D023 Al3Zr(114) / 7 atomic planes of N-terminated rock-salt TiN(111) / D023 Al3Zr(114) junction, aligned leads, parallel close-packed directions, layers given bottom to top with 1, 8 and 1 surface cells, strained no more than 3.6%
functional: r2SCAN + Landauer transport
remark: this method missed its lab check on sharp joins of pure metals; an idealized interface
area-normalized resistance: 3.77 fΩ m²
mean probability of electron backscattering at the interface: 58.6 %
Landauer conductance per unit cross-sectional area: 0.1555 ×10¹⁵ S/m²

gaseous IrFCl3, name: trichlorofluoroiridium
functional: r2SCAN-D4//ωB97X-D3(BJ)
remark: not checked against measurements
adiabatic ionization potential: 9.90 eV
EA_v: 3.87 eV
EA_adiab: 4.02 eV
vertical detachment energy of the anion: 4.14 eV